According to DFT-r2SCAN, Cd3S2Se [Cc] has an onset energy of strong light absorption (abs. coeff. 10/μm) of 2.987 eV, a reflectivity at 589 nm of 19.15 %, a 589 nm refractive index of 2.531, an extinction coefficient k at 589 nm of 0.229, a 193 nm refractive index of 2.116 and an extinction coefficient k at 193 nm of 1.711.
At the SCAN level, scandium nitride (ScN) [P42/mnm] shows an onset energy of strong light absorption (abs. coeff. 10/μm) of 3.533 eV, a reflectivity at 589 nm of 19.91 %, a 589 nm refractive index of 2.612, an extinction coefficient k at 589 nm of 0.000, a 193 nm refractive index of 2.417 and an extinction coefficient k at 193 nm of 1.809. When ScN (Fm-3m) is measured, the refractive index is 2.46.
At the SCAN+rVV10 level, titanium dioxide-II shows an onset energy of strong light absorption (abs. coeff. 10/μm) of 3.309 eV, a reflectivity at 589 nm of 22.37 %, a 589 nm refractive index of 2.795, an extinction coefficient k at 589 nm of 0.000, a 193 nm refractive index of 1.911 and an extinction coefficient k at 193 nm of 1.178. When TiO2 (phase not stated) is measured, the refractive index is 2.56.
According to DFT-HSE06, Rb2Pb2AsBi [P3m1] has an onset energy of strong light absorption (abs. coeff. 10/μm) of 1.283 eV, a reflectivity at 589 nm of 34.52 %, a 589 nm refractive index of 3.411, an extinction coefficient k at 589 nm of 1.175, a 193 nm refractive index of 0.626 and an extinction coefficient k at 193 nm of 1.584.
At the DFT-HSE06 level, KScO2 [P63/mmc] shows an onset energy of strong light absorption (abs. coeff. 10/μm) of 6.172 eV, a reflectivity at 589 nm of 8.741 %, a 589 nm refractive index of 1.839, an extinction coefficient k at 589 nm of 0.000, a 193 nm refractive index of 2.494 and an extinction coefficient k at 193 nm of 0.347.
According to TASK, chalcopyrite CuBS2 has an onset energy of strong light absorption (abs. coeff. 10/μm) of 3.528 eV, a reflectivity at 589 nm of 22.81 %, a 589 nm refractive index of 2.829, an extinction coefficient k at 589 nm of 0.000, a 193 nm refractive index of 2.050 and an extinction coefficient k at 193 nm of 1.123.
According to HLE17, lanthanum(III) selenide (La2Se3) [P21/m] has an onset energy of strong light absorption (abs. coeff. 10/μm) of 1.522 eV, a reflectivity at 589 nm of 27.89 %, a 589 nm refractive index of 2.731, an extinction coefficient k at 589 nm of 1.109, a 193 nm refractive index of 2.078 and an extinction coefficient k at 193 nm of 1.915.
At the r²SCANh level, PbSeS [P21212] (2/2 SL) shows an onset energy of strong light absorption (abs. coeff. 10/μm) of 1.577 eV, a reflectivity at 589 nm of 29.03 %, a 589 nm refractive index of 3.079, an extinction coefficient k at 589 nm of 0.845, a 193 nm refractive index of 1.631 and an extinction coefficient k at 193 nm of 1.935.
At the mTASK level, ordered GeS0.5Te0.5 [Pm] shows an onset energy of strong light absorption (abs. coeff. 10/μm) of 1.226 eV, a reflectivity at 589 nm of 36.45 %, an extinction coefficient k at 589 nm of 0.889, a 193 nm refractive index of 1.629 and an extinction coefficient k at 193 nm of 2.274.
At the MS-PBEl level, LiBSe2 [I-42d] shows an onset energy of strong light absorption (abs. coeff. 10/μm) of 4.253 eV, a reflectivity at 589 nm of 19.41 %, a 589 nm refractive index of 2.575, an extinction coefficient k at 589 nm of 0.000, a 193 nm refractive index of 2.668 and an extinction coefficient k at 193 nm of 2.427.
At the PBEsol+D3(BJ) level, Cu4Ge2TeSSe4 [Cm] (1/1 SL) shows an onset energy of strong light absorption (abs. coeff. 10/μm) of 0.906 eV, a reflectivity at 589 nm of 34.92 %, a 589 nm refractive index of 3.133, an extinction coefficient k at 589 nm of 1.475, a 193 nm refractive index of 2.108 and an extinction coefficient k at 193 nm of 2.056.
According to DFT-HSE06, K2TaNbO6 [R3m] (1/1 SL) has an onset energy of strong light absorption (abs. coeff. 10/μm) of 4.496 eV, a 589 nm refractive index of 2.131 and an extinction coefficient k at 589 nm of 0.000. When KTa0.5Nb0.5O3 (alloy) is measured, the refractive index is 2.275 (film, at 488 nm).
According to PBEsol0, LaAuO3 [Ama2] has an onset energy of strong light absorption (abs. coeff. 10/μm) of 4.623 eV, a reflectivity at 589 nm of 14.09 %, a 589 nm refractive index of 2.202, an extinction coefficient k at 589 nm of 0.000, a 193 nm refractive index of 2.388 and an extinction coefficient k at 193 nm of 0.745.
According to mBJ, KCuC2 [P42/mmc] has an onset energy of strong light absorption (abs. coeff. 10/μm) of 2.850 eV, a reflectivity at 589 nm of 12.50 %, a 589 nm refractive index of 2.094, an extinction coefficient k at 589 nm of 0.000, a 193 nm refractive index of 1.460 and an extinction coefficient k at 193 nm of 0.440.
At the DFT-r2SCAN level, aluminum arsenide (AlAs) [P42/mnm] shows an onset energy of strong light absorption (abs. coeff. 10/μm) of 3.084 eV, a reflectivity at 589 nm of 27.21 %, a 589 nm refractive index of 3.181, an extinction coefficient k at 589 nm of 0.004, a 193 nm refractive index of 1.636 and an extinction coefficient k at 193 nm of 2.730. In the lab, AlAs (F-43m) shows a refractive index of 3.1 (approximate).
At the r²SCAN-L level, MgTe [Fm-3m] shows an onset energy of strong light absorption (abs. coeff. 10/μm) of 2.827 eV, a reflectivity at 589 nm of 27.55 %, a 589 nm refractive index of 3.209, an extinction coefficient k at 589 nm of 0.000, a 193 nm refractive index of 1.492 and an extinction coefficient k at 193 nm of 2.718.